* monoclinic gallium sesquioxide, C_O, three-coordinated O site next to two tetrahedral Ga, q = -1, 1 unpaired electron, carrier scattering omitted, defect concentration 1×10²⁰ cm⁻³: r²SCAN + T-matrix and Boltzmann transport (remark: this method missed its lab check on dopants that give free carriers; leaves out scattering by the defect's spin or reorientation; the longest shear waves are probably too slow) ⟨τph-def⁻¹⟩ at 1 THz (mass difference only) 0.00024 ns⁻¹
* monoclinic hafnium(IV) oxide, Sn_Hf–Y_Hf pair, charge +1, spin 1, about C1 symmetry, nucleus: Y with 7 O at 2.20 to 2.38 Å, part of the defect, 2.25 Å from the atom with the most spin: HSE06 net unpaired spin inside the atomic Voronoi polyhedron 0.005 electrons, l = 1 component of the spin population in the atom's PAW sphere 0.008 electrons, f-orbital spin population in the atom's PAW sphere 0.002 electrons
* near-interface Si dangling-bond defect backed by one N and two C at nitrided SiO₂ on 4H-SiC(112̄0), 0.6 Å into the 4H-SiC from interface 1, total charge 0, reaction: Si• + H2O → Si-OH + H: r²SCAN (remark: one path at one site in one model; the bonds that change differ from those named; the reactants have a lower arrangement; not checked against measurements) energy of the initial state with respect to the neutral dangling bond plus free H₂O -0.13 eV
* the gas-phase dissociation Fe(NO)2⁻ → Fe(NO)⁻ + NO: ωB97M-V//ωB97X-D3(BJ) (remark: not checked against measurements; spin-contaminated) dissociation energy (T = 0 K) 2.69 eV
* amorphous mixed oxide of indium, gallium and zinc in the atomic proportions 5:1:3, In atom (bonded to 6 O; to 7 O without the defect; 2.59 Å from the defect) at interstitial H (charge -1; as a hydroxyl; nearest metals In at 2.5 Å, In at 2.6 Å, In at 2.6 Å, Ga at 2.7 Å and Zn at 3.0 Å): HSE06 on r²SCAN geometries (remark: such values missed their lab check, which had only other elements; a learned potential made the glass; it may ionize in a larger cell; metals trap two of the electrons, and in HSE06 such forms are almost never as stable as charge +1) ¹¹⁵In nuclear quadrupole coupling constant (C_Q) 174 MHz
* P-4m2 Si₃Ge with 3.8×10²⁰ Sb atoms/cm³ occupying 1.04% of the Si positions, ordered alloy host, neutral periodic dopants, site surrounded by 2 Si and 2 Ge, undoped r2SCAN lattice kept, Wyckoff site symmetry mm2, no SOC: TASK on r²SCAN geometries (remark: not checked against measurements; another form is close in energy, and other methods may prefer it) height of the Fermi level above the conduction band bottom for rigid-band doping of the pure crystal to the same free-electron density 0.347 eV, D(EF) for rigid bands of the pure host at matched electron density 2.8e+21 per eV per cm³
* ZrSiO4 (space group I41/amd), W on Si's site: HSE06 closest tungsten–oxygen distance, charge state -1 1.91 angstrom, W displacement from the ideal lattice site, charge state -1 0.00 angstrom, closest tungsten–oxygen distance, charge state -4 1.86 angstrom, W displacement from the ideal lattice site, charge state -4 0.45 angstrom
* gas-phase reaction AlH2(CF3) → AlH + CHF3: ωB97M-V//PBE0-D3(BJ) (remark: not checked against measurements) Gibbs free energy of reaction at 700 K and 1 bar 8 kJ/mol
* Ge(111), with one H on each top Ge atom, etch step (*Ge)2GeI2 + I2(g) → (*Ge)GeI3 + *GeI (I2 breaking the Ge-Ge back bond; once the site has reacted with 1 HI), 1.25 nm² cell: HSE06-D3(BJ)//r²SCAN+rVV10 with a ωB97M-V cluster correction (remark: r2SCAN+rVV10 missed its lab check on barriers; a lower path may exist; other bonds change too) intrinsic activation energy (relative to the adsorbed reactant) 1.83 eV, transition state energy with respect to the separated reactants 1.26 eV, overall activation energy, taken as the largest climb from any state to a later one 1.83 eV
* hydrogen-terminated silicon (100)-(2×1) with singly capped dimer atoms, modified by adding 5.1 × 10¹⁴ cm⁻² of HF, recoil ejection of H from the surface, one trajectory with 4.345 eV imparted along the outward normal to the topmost atom, H, held to the surface by 1 H-Si bond, 1.18 nm² surface cell at 0 K: r²SCAN molecular dynamics atomic-sphere-projected spin magnetic moment of the hydrogen at 1.93 fs into the trajectory 0.00 μ_B, atomic-sphere-projected spin magnetic moment of the hydrogen at 4.25 fs into the trajectory 0.00 μ_B, atomic-sphere-projected spin magnetic moment of the hydrogen at 7.39 fs into the trajectory 0.28 μ_B, atomic-sphere-projected spin magnetic moment of the hydrogen at 12.28 fs into the trajectory 0.34 μ_B, atomic-sphere-projected spin magnetic moment of the hydrogen at 18.38 fs into the trajectory 0.37 μ_B
* 4H-carborundum, S substituting for C adjacent to vanadium substituting for Si, 4H polytype, charge +1, spin 1, on the quasi-cubic site of C and the quasi-cubic site of Si, about C3v symmetry, nucleus: Si with 3 C at 1.84 to 1.85 Å and 1 S at 2.18 Å, 3.73 Å from the atom with the most spin, mean of 3 alike: PBEsol on HSE06 geometries (remark: the isotropic part lacks core polarization) isotropic hyperfine interaction with the ²⁹Si nucleus -10.5 MHz, anisotropic ²⁹Si hyperfine constant b (A∥ = a + 2b) -1.02 MHz
* trigonal yttrium oxide fluoride, Se_O: r²SCAN with HSE06 band edges (remark: a further charge may be stable; a charge may not be stable; the carriers may be the host's own) q_min (lowest stable charge state) -4 e
* Co at the Σ9 (221)[11̄0] symmetric tilt grain boundary in fcc Rh, substitutional solute on the Rh site, 2.31 atoms nm⁻²: r²SCAN + Landauer transport (remark: this method missed its lab check on pure metals' clean boundaries; the functionals differ widely on the added resistance; what a magnetic solute adds depends strongly on the functional; may not be converged) ΔRA relative to the clean boundary 0.040 fΩ m², specific resistance 0.444 fΩ m², average electron reflection coefficient 50.1 %, Landauer G/A 1.126 ×10¹⁵ S/m²
* cation-codoped polar orthorhombic HfO₂ containing Si (6.25% of cation sites) and Ce (6.25% of cation sites), σ = 0, Hf₂₈Si₂Ce₂O₆₄ SQS (one configuration), homogeneous P reversal through P4_2/nmc: HSE06 on r²SCAN+rVV10 geometries (remark: not checked against measurements; the tetragonal structure is distorted; the reversed state isn't stable) energy barrier to the tetragonal phase 9.1 meV per formula unit
* a-In-Zn-O (cation ratio In:Zn = 1:2), Zn atom (bonded to 4 O; 3.62 Å from the defect) at an O vacancy holding one H (charge -1; as H on metal; the missing O was bonded to 2 In and 2 Zn; nearest metals Zn at 1.9 Å, In at 1.9 Å, Zn at 2.4 Å, In at 2.6 Å and Zn at 3.0 Å): r²SCAN (remark: such values missed their lab check; a learned potential made the glass; it may ionize in a larger cell; metals trap two of the electrons, and in HSE06 such forms are almost never as stable as charge +1) ⁶⁷Zn quadrupole coupling constant (C_Q) 22.0 MHz, electric field gradient asymmetry parameter 0.60
* a-In-Zn-O (cation ratio In:Zn = 1:3), In atom (bonded to 5 O; 3.64 Å from the defect) at an O vacancy holding one H (charge -1; as H on metal; the missing O was bonded to 1 In and 3 Zn; nearest metals In at 1.7 Å, Zn at 1.9 Å, Zn at 2.0 Å, Zn at 2.2 Å and Zn at 3.1 Å): r²SCAN (remark: such values missed their lab check, which had only other elements; a learned potential made the glass; it may ionize in a larger cell; metals trap two of the electrons, and in HSE06 such forms are almost never as stable as charge +1) ¹¹⁵In nuclear quadrupole coupling constant (C_Q) 313 MHz, electric field gradient asymmetry parameter 0.32
* H₂O₂-mediated Al-N cleavage of cluster Al(OH)₂(H₂O)-NHAl(OH)₂(H₂O) (modelling AlN) in aqueous solution, O-O bond kept, 1 M etchant, 3 more waters treated explicitly, bond from the metal to the incoming group forms first: r²SCAN-D4/SMD//B3LYP-D4 (remark: this method missed its lab check; includes the metal's uptake of water; the metal may hold too few waters; forms with a further bridge, which can be much lower, were left out) Gibbs free energy of the reactant complex relative to the separated reactants at 25 °C -22.6 kJ/mol, free energy of TS1 with respect to the isolated reactants at 25 °C (Al–O formation with 2 H transfers) 8.2 kJ/mol, Gibbs energy with respect to the infinitely separated reactants of the intermediate with the bond intact and a new group other than water coordinated to the metal at 25 °C -14.2 kJ/mol, Gibbs free energy ΔG at 25 °C of the second transition state, in which the Al–N bond breaks and H is transferred, referenced to infinitely separated reactants 42.3 kJ/mol, relative Gibbs energy of the post-reaction complex (25 °C, separated reactants as zero) -56.2 kJ/mol
* a-Al₂O₃ on a-InGaZnO₄, Zn atom (bonded to 4 O at 1.92 to 2.08 Å; 3.3 Å from the defect's centre; 1.7 Å into the amorphous InGaZnO4 from the interface) at an O vacancy with added 2 H (charge +4; 1.9 Å into the amorphous InGaZnO4 from the interface) in a stack: HSE06 ΔSCF (remark: atoms' shifts narrowly missed their lab check; one small model of the interface; includes a wider rearrangement of the stack; atoms move off their sites; the passivant doesn't stay bonded at the defect) Zn 2p binding energy shift relative to the average inside the defect-free amorphous InGaZnO₄ 1.03 eV
* amorphous In-Zn oxide (In:Zn = 1:1), O atom (of those within 4 Å) whose 1s level changes most at an O vacancy holding one H (charge +1): LAK ΔSCF on r²SCAN geometries (remark: not checked against measurements; a learned potential made the glass; without the cell's charged background, about 0.2 eV higher per unit of positive charge; some sites aren't minima in HSE06; some sites include a lasting rearrangement of the glass) O 1s core-level shift (CLS) averaged over 21 sites and referenced to the mean O binding energy in the defect-free film 0.07 eV, O 1s chemical shift with respect to the average O 1s binding energy in the defect-free film, lowest of 21 sites -0.46 eV, O 1s binding energy minus its mean over O atoms in the defect-free film, highest of 21 sites 0.39 eV, O 1s XPS binding energy shift from the oxygen average of the defect-free film, mean of the 7 sites coordinated to 2 In and 2 Zn 0.05 eV, O 1s XPS binding energy shift from the oxygen average of the defect-free film, mean of the 7 sites coordinated to 3 In and 1 Zn 0.21 eV, O 1s XPS binding energy shift from the oxygen average of the defect-free film, mean of the 3 sites coordinated to 1 In and 3 Zn 0.14 eV
* GaN:Nd (25 cat%), layered hexagonal structure with the layers fixed flat, fully relaxed, single Ga₃₆Nd₁₂N₄₈ SQS: r²SCAN+rVV10 (remark: not checked against measurements) a-axis length 3.495 angstrom, cell parameter c 5.019 angstrom
* hexagonal niobium diboride (NbB₂) (space group P6/mmm), Re_Nb: r²SCAN (remark: not checked against measurements; the ideal crystal is unstable in this method) heat of solution of rhenium (references: bulk Re and bulk Nb) 2.98 eV
* cubic hafnium(III) nitride (HfN) (space group Fm3̄m), freestanding 1.02-nm-diameter nanowire oriented along the [100] direction, 32-atom Hf₁₆N₁₆ repeat unit: PBEsol on rescaled r²SCAN geometries (remark: this method missed its lab check on elements' work functions) Φ 2.42 eV
* β-trisilicon tetranitride, C_Si–Ti_Si pair, charge -1, spin 1/2, about Cs symmetry, nucleus: Si with 4 N at 1.71 to 1.73 Å, 3.15 Å from the atom with the most spin: HSE06 (remark: the isotropic part lacks core polarization) isotropic hyperfine interaction with the ²⁹Si nucleus -7.59 MHz, anisotropic ²⁹Si hyperfine constant b (A∥ = a + 2b) -0.76 MHz
* HfSiO4 (space group I41/amd), Ti on Hf's site, charge -2, spin 1, about Cs symmetry, nucleus: Ti with 8 O at 2.12 to 2.71 Å, part of the defect and with the most spin: HSE06 net unpaired spin inside the atomic Voronoi polyhedron 1.743 electrons, s-projected spin magnetization within the atom's PAW sphere 0.008 electrons, l = 1 component of the spin population in the atom's PAW sphere 0.008 electrons, Nd↑ − Nd↓ in the atom's PAW sphere 1.667 electrons
* hydrogen ingress at the Al/Ru-terminated (110) face of RuAl, 1.3 hydrogen atoms nm⁻², surface to subsurface (depth ≤ 2.15 Å), most stable site in each region: BEEF-vdW on rescaled rev-vdW-DF2 geometries (remark: not checked against measurements) overall activation energy (no ZPE) 1.03 eV
* non-crystalline GeS₂, reaction S-S + HCl → S-Cl + H-S of one molecule with one S-S bond, at a representative 2.06 Å bond whose attacked S binds 1 S and 1 Ge and whose leaving S binds 1 S and 1 Ge at 95° to the bond: r²SCAN+rVV10 (remark: this method missed its lab check on reaction energies; a learned potential made the glass) reaction free energy (25 °C, 1 bar of each gas) 0.82 eV, reaction free energy (400 °C, 1 bar of each gas) 1.30 eV, reaction free energy (900 °C, 1 bar of each gas) 1.91 eV
* hydroxylated wurtzite ZnO(0001) (5.6 bridging OH/nm²), surface O atom (bonded to H and 2 Zn; accepting an H bond from O; 0.3 Å above the adsorbate-free surface's top heavy atom) beside intact adsorbed SiH2Cl2, adsorbed at an areal density of 0.92/nm²: r²SCAN on r²SCAN+rVV10 geometries (remark: the slab has an unscreened polarization field; at best metastable, as a reacted form is lower; a bond of the surface opens) Q_Bader of O (ground state) -1.27 e, atoms-in-molecules (AIM) charge on O with the core vacancy present and its charge counted -0.79 e
* orthorhombic titanium disilicide (TiSi₂) (space group Cmcm), vacancy-assisted Rh migration, Ti-site substitution plus Ti vacancy, a < c < b cell convention: optB86b-vdW on r²SCAN geometries (remark: not checked against measurements; activation energies built on it missed their lab check) Em along [100] 3.99 eV, upper bound on the migration barrier within the (010) plane 4.47 eV, upper bound on the 3D migration barrier 6.11 eV, highest saddle-point energy for solute jumps, relative to the most stable solute–vacancy pair 3.99 eV
* amorphous mixed oxide of indium, gallium and zinc in the atomic proportions 1:3:6, O atom (bonded to 1 In, 1 Ga and 2 Zn; 2.90 Å from the defect) at two interstitial H from a split H2 (charge 0; as one H on metal and a hydroxyl; the metals nearest to either H are Zn at 1.7 Å, Zn at 1.8 Å, Ga at 2.3 Å, Zn at 2.5 Å and In at 2.7 Å): LAK on r²SCAN geometries (remark: such values missed their lab check; a learned potential made the glass) ¹⁷O quadrupolar coupling constant C_Q -2.48 MHz
* gaseous HfCp2Br2, name: dibromobis(cyclopentadienyl)hafnium: G0W0@ωB97X-D3(BJ)//ωB97X-D3(BJ) (remark: not checked against measurements) binding energy of occupied level 7, counted from the highest, with levels of like energy grouped 11.0 eV, binding energy of occupied level 8, counted from the highest, with levels of like energy grouped 13.5 eV, binding energy of occupied level 9, counted from the highest, with levels of like energy grouped 13.6 eV, binding energy of occupied level 10, counted from the highest, with levels of like energy grouped 14.2 eV, binding energy of occupied level 11, counted from the highest, with levels of like energy grouped 14.5 eV, binding energy of occupied level 12, counted from the highest, with levels of like energy grouped 18.0 eV
* amorphous In-Ga-Zn oxide (In:Ga:Zn = 2:3:1), O atom (bonded to 1 In and 2 Ga; 3.06 Å from the defect) at an O vacancy (charge 0; the missing O was bonded to 2 Ga and 1 Zn; nearest metals Ga at 1.5 Å, Zn at 1.8 Å, In at 2.5 Å, Ga at 3.0 Å and Zn at 3.2 Å): LAK on r²SCAN geometries (remark: such values missed their lab check; a learned potential made the glass) ¹⁷O quadrupolar coupling constant C_Q 5.73 MHz
* baddeleyite (zirconium(IV) oxide), Ge_Zr–Nb_Zr pair, charge -2, spin 1/2, about C1 symmetry, nucleus: Nb with 7 O at 2.00 to 2.28 Å, part of the defect and with the most spin: DD-PBE0 on HSE06 geometries (remark: not checked against measurements) ⁹³Nb quadrupolar coupling constant (CQ) -109 MHz